| crystal | symmetry | case | theory | remark | result |
|---|---|---|---|---|---|
| K3Pt2O4 | Cmcm | neutral platinum-site vacancy (site 1 of 2), 36-atom simulation cell | HSE06 | doubtful: the average over energy may be far from the value at the Fermi level itself, and can even change the other way | DOS within ~0.4 eV of E_F 0.217 states/eV per atom |
| Sr2AgGa | P4/mmm | (110) surface, 10.8-Å-thick slab | PBEsol | - | γ_surf 0.54 J/m² |
| LaRhSn2 | Cmcm | (100) surface, 4.5-Å-thick slab | PBEsol | - | γ_surf 0.94 J/m² |
| Se2Cl | C2/m | selenium-site phosphorus (3-fold site), 1/24 substitution | r²SCAN+D3(BJ) | - | unit-cell parameter a 12.78 Å; lattice constant b 3.574 Å; c-axis length 7.473 Å; average distance from the impurity site to the 3 nearest atoms 2.334 Å; volumetric strain based on volume per atom -0.898 % |